DFT results

We ran GW (G0W0 from r2SCAN) on a neutral tin antisite on the silicon site (Sn_Si) (4-fold site) in Sn3GeSi2N8 [R3m] (28-atom cell) and found that its calculated largest gap near E_F is 2.320 eV and its calculated highest occupied to lowest unoccupied eigenvalue gap is 2.320 eV.
When TaCo(10-10) [P63/mmc] (8.6 Å film) is calculated with PET-OMat-S (machine-learned potential), the γ_surf is 2.60 J m⁻².
When MnBSi [P21/m] is calculated with DFT-PBEsol, the V/N is 9.7 A^3/atom.
We ran MACE-MPA-0 (machine-learned potential) on CaMg5Ag2(010) [Immm] (8.7 Å film) and found that its γ_surf is 0.66 J m⁻².
We ran DFT-HSE06 on zinc titanium nitride(010) [Pna21] (13.0 Å film) and found that its calculated minimum direct band gap is 3.376 eV.
When lead at the aluminum position (Pb_Al) in Rh3Al [I4/mmm] (1 in 8) is calculated with MACE-MPA-0 (machine-learned potential), the energy of substitution is 2.38 eV.
We ran vdW-DF3-opt2 on In4NAs3 [P21] and found that its calculated highest occupied to lowest unoccupied eigenvalue gap is 0.000 eV.
When a (11-20)-oriented film of PdNi (about 8 Å thick, with Fe for the outermost Pd) is calculated with GAM, the E_vac − E_F is 3.93 eV.
We ran r2SCAN+SOC on ScHf2Al9 [P4/mmm] and found that its density of states N(E) averaged over approximately E_F ± 0.4 eV is 0.353 states/eV per atom.
When MoCu5 [P2/m] is calculated with PBEsol+DMFT, the maximum long-time d-shell magnetic moment in the paramagnetic phase is 0.412 μB, the largest instantaneous d-shell moment m_inst is 1.863 μB and the mass enhancement factor is 1.227.
We ran DFT-r2SCAN on a neutral nickel antisite on the palladium site (Ni_Pd) (next to 6 Ni and 6 Pd) in Pd3Ni2 [C2/c] (30-atom cell) and found that its density of states N(E) averaged over approximately E_F ± 0.4 eV is 0.954 states/eV per atom, its spin polarization P close to the Fermi level is -66.89 %, its cell spin magnetic moment is 16.71 μB and its max. atomic spin moment m_s is 1.072 μB.
When YCd15Se16 [Im-3m] is calculated with DFT-r2SCAN, the density of states N(E) averaged over approximately E_F ± 0.4 eV is 0.065 states/eV per atom.